First-principles data

Calculations on KSi₂P₃ [C2/c] with r2SCAN, with faces that a learned potential relaxed and DFT didn't yield a nanoparticle formation energy ΔE_f at a size of 5 nm, using slab models relaxed only with a machine-learned interatomic potential of -0.323 eV/atom. Experiment gives HfO2 (phase not stated) a formation enthalpy of -1147.7 kJ/mol. With r²SCAN, we obtain for anatase HfO₂ [I4₁/amd] a formation energy per atom of -3.8 eV/atom. Calculations on SiCH₂ [P3m1] with HSE06 yield a calculated minimum vertical gap between the valence and conduction bands of 6.26 eV. With r²SCAN, we obtain for the Sc-W-Mo compound ScWMo₂ [Fm3̄m] (remark: with most of the surface rearranged) an elongation ratio of the Wulff shape of 1, a particle flatness (Wulff model) of 1, an average surface energy γ_avg of the Wulff particle of 2.33 J/m², a nanoparticle formation energy (size 5 nm) of 0.432 eV/atom and a sphericity of the Wulff shape of 0.98. With HSE06, we obtain for K₃Sc₃PoSe₅ [P2₁/m] a calculated bandgap energy of 1.1 eV. With r²SCAN, we obtain for a (211)-oriented cubic perovskite SrMnO₃ surface (remark: may be polar) a γ_surf of 1.9 J/m². With r2SCAN+rVV10, we obtain for platinum gold selenide (Pt₇Au₃Se₂₀) [C2/m] a crystallographic density D_x of 9.46 g/cm³, a formation energy with respect to competing phases of 43 meV atom⁻¹, a cohesive energy per atom of 3.87 eV/atom and a total DOS at the Fermi energy of 0.30 per eV per atom. Calculations on RbNaTiGeO₅ [Aem2] with r²SCAN yield an incompressibility of 61 GPa. With r²SCAN, we obtain for B2 VMn a formation energy per atom of -0.2 eV/atom. Calculations on Ca2Ni17 [R-3m] with r²SCAN yield a shear modulus of elasticity of 84 GPa and a modulus of elasticity of 214 GPa. As measured, Au2Al (γ) has a formation enthalpy of -104.7 kJ/mol. With PBEsol, we obtain for MoSi2-type Au2Al [I4/mmm] a formation energy per atom of -0.4 eV/atom. Calculations on a (101̄7)-oriented Mg₆Zn₇GaTe₇Se₇ surface [R3] with r²SCAN yield a γ_surf of 0.5 J/m². With r²SCAN, we obtain for Al₂GeC [P6₃/mmc] a shear modulus of elasticity of 79 GPa and a modulus of elasticity of 197 GPa. With r²SCAN, we obtain for hafnium nickel antimonide (Hf₃Ni₃Sb₄) [I4̄3d] a mean atomic volume of 18 A^3/atom. With r2SCAN+rVV10, we obtain for Bi₂RuSbO₆(SeO₄)₂ [P3̄1c] a shear modulus of elasticity of 23 GPa and a modulus of elasticity of 57 GPa. With r2SCAN+rVV10, we obtain for AgGa₁₅O₁₆F₁₆ [C2] (no spin) a formation energy per atom of -2.3 eV/atom.